First-principles data

rSCAN gives tetragonal Ga2AgTi (P4/mmm) a heat of formation of -0.3 eV per atom.
SevenNet-0 (machine-learned potential) predicts that LuTiSbO6 (P312) has a heat of formation of -2.7 eV per atom.
vdW-DF3-opt2 gives trigonal CdAuLaSb2 (P3m1) a heat of formation of -0.6 eV per atom.
rVV10 gives V3MoSe2Te6 (P3m1) a heat of formation of -0.3 eV per atom.
DFT-PBEsol predicts that tetragonal HgNaCsS2 (I-4m2) has a heat of formation of -0.8 eV per atom.
MACE-MPA-0 (machine-learned potential) predicts that tetragonal ZnCa2Ba (P4/mmm) has a heat of formation of -0.1 eV per atom.
r2SCAN+rVV10+SOC gives Rb2ZrClBr5 (I4mm) a heat of formation of -2.1 eV per atom.
rVV10 predicts that orthorhombic MgSn3O4 (Amm2) has a heat of formation of -1.7 eV per atom.
PET-OMAD-S (machine-learned potential) gives Pt3Ru3GeSi2 (P-62m) a heat of formation of -0.3 eV per atom.
DFT-HSE06 predicts that orthorhombic Cu2Ni3Ge (Cmmm) has a heat of formation of -0.1 eV per atom.
DFT-r2SCAN predicts that tetragonal AlPt2Mo4Nb (P-4m2) has a heat of formation of -0.2 eV per atom.
DFT-HSE06 predicts that tetragonal RuSc2Ca (P4/mmm) has a heat of formation of -0.4 eV per atom.
mBEEF predicts that tetragonal CrYSi (P4/nmm) (remark: not the ground state; doubtful) has a heat of formation of -0.3 eV per atom.
DFT-PBEsol gives monoclinic CdTlNaS2 (C2/m) a heat of formation of -0.7 eV per atom.
optB88-vdW predicts that trigonal WNiTe (P3m1) has a heat of formation of 0.7 eV per atom.
DFT-r2SCAN predicts that tetragonal RuTi2 (I4/mmm) has a heat of formation of -0.6 eV per atom.
DFT-HSE06 predicts that cubic SnHf3H (Pm-3m) has a heat of formation of -0.3 eV per atom.
DFT-PBEsol predicts that triclinic SnAgCuBaS3Se (P1) has a heat of formation of -0.8 eV per atom.
MACE-MPA-0 (machine-learned potential) gives tetragonal Bi3Mg4Cs (P4/mmm) a heat of formation of -0.3 eV per atom.
DFT (LDA) predicts that monoclinic Cd3PbTe4 (Cm) has a heat of formation of -0.3 eV per atom.
SevenNet-0 (machine-learned potential) predicts that tetragonal PdMn2Hf3 (P4/mmm) has a heat of formation of -0.4 eV per atom.
DFT-r2SCAN gives Hg6Se4TeS (Cm) a heat of formation of -0.2 eV per atom.
MS2 gives WZr2TiN4 (Pmm2) a heat of formation of -1.3 eV per atom.
DFT (LDA) gives orthorhombic Ag4RuCuSc4 (Cmmm) (remark: doubtful: it includes the strain energy of another functional's geometry) a heat of formation of -0.4 eV per atom.